Computed values

Calculations on OH adsorbed on the (211) face of iridium with an existing adlayer of 1.6 acac/nm² (1.82 nm² cell, acac: acetylacetonate) with RPBE//rev-vdW-DF2 (remark: the same calculation in rev-vdW-DF2 missed its lab check on clean surfaces; the layer has a lower arrangement that the search missed; the search may have missed a lower arrangement of the layer) yield a formation energy (against H2O(g) and H2(g)) of -0.20 eV.